Computed values

HSE06-D3//r²SCAN+rVV10 gives BuPO3H2 adsorbed on Si(100)-(2×1), with one Cl on each dimer atom (coverage 0.42 per nm², intact) (remark: not checked against measurements; at best metastable, as a reacted form is lower in r2SCAN+rVV10; a bond of the surface opens) an Ead (negative values indicate attraction to the surface) of -0.88 eV.

r²SCAN+rVV10//rev-vdW-DF2 gives an adlayer of atomic O on Al-terminated γ-TiAl(110) (1.37 nm² cell) (remark: not checked against measurements; the surface itself rearranges; lies above a mixture of thinner and denser layers in rev-vdW-DF2; the slab's lower magnetic state isn't used) a mean energy of formation per adsorbate from O2(g) at 6.6 per nm² of -4.65 eV, a mean energy of formation per adsorbate from O2(g) at 8.8 per nm² of -4.70 eV, a mean energy of formation per adsorbate from O2(g) at 11.0 per nm² of -4.73 eV, a mean energy of formation per adsorbate from O2(g) at 13.1 per nm² of -4.77 eV, a mean energy of formation per adsorbate from O2(g) at 15.3 per nm² of -4.78 eV and a mean energy of formation per adsorbate from O2(g) at 17.5 per nm² of -4.82 eV.

optB88-vdW//rev-vdW-DF2 predicts that CH2C(O)O* → CHC(O)O* + H* on Rh(211) (remark: the same calculation in rev-vdW-DF2 missed its lab check) has an activation energy (Ea) relative to the adsorbed reactant state of 0.86 eV.

HSE06 ΔSCF on r²SCAN geometries gives an arsenic atom occupying an oxygen lattice site (AsO) in α-aluminium oxide (charge +1, atom: As with 1 O at 1.98 Å and 3 Al at 2.21 to 2.27 Å, part of the defect) (remark: such values missed their lab check) an As 3d BE shift referenced to the arsenic-on-aluminum defect with charge +2 of -5.22 eV.

a collision-limit estimate on CCSD(T)//PBE0-D3(BJ) gives the gas-phase reaction LiH → Li + H (remark: not checked against measurements) an upper limit of log10 k∞ (k∞ in s⁻¹) at 200 °C of -11.3, an upper limit of log10 k∞ (k∞ in s⁻¹) at 300 °C of -6.7 and an upper limit of log10 k∞ (k∞ in s⁻¹) at 400 °C of -3.5.

r²SCAN+rVV10 predicts that a C atom (bonded to N and 2 C, and to Ir of the surface; one of 2 alike) of intact adsorbed benzotriazole on bare Ir(111) (coverage 0.98 per nm²) has an internuclear distance of the carbon-nitrogen bond of 1.39 Å, a lower end of the C–C bond-length range of 1.43 Å, a C-C bond length (max) of 1.46 Å, a C–Ir bond length to the surface of 2.27 Å and a z coordinate relative to the highest non-hydrogen atom of the slab without adsorbate of 2.0 Å.

RPBE ΔSCF on r²SCAN+rVV10 geometries gives a surface Ru atom (bonded to 9 Ru, and to C of the adsorbate; level with the adsorbate-free surface's top heavy atom) beside intact adsorbed 3-hexyne on bare Ru(0001) (coverage 0.99 per nm²) (remark: its lab check passed, but had no case like this) a binding energy of the Ru 3d5/2 photoemission line (zero at the Fermi level, calibrated using one measured line) of 279.77 eV and a Ru 3d5/2 core-level shift with respect to the substrate line of -0.23 eV.

ωB97X-D3(BJ) predicts that gaseous SnOF⁻ (singlet, anion of: fluorooxotin) has a Sn–O separation of 1.858 Å, a Sn–F separation of 2.045 Å and a fluorine–tin–oxygen angle of 104 °.